First-principles data

r2SCAN with the coupling to phonons predicts that BCuPt₂ (space group Cmcm, orthorhombic) has a Sommerfeld constant γ from r2SCAN of 2.99 mJ/(mol K²).

DFT-r2SCAN predicts that BaNbVO6 (space group Pc) has a ΔE$_f$ of -3.0 eV per atom.

DFT-r2SCAN predicts that ScZrB$_2$ (space group R3m) has a ΔE$_f$ of -0.7 eV per atom.

DFT-r2SCAN predicts that Zr$_2$TiGeO$_8$ (space group I$\bar{4}$) has a V/N of 11 Å^3/atom.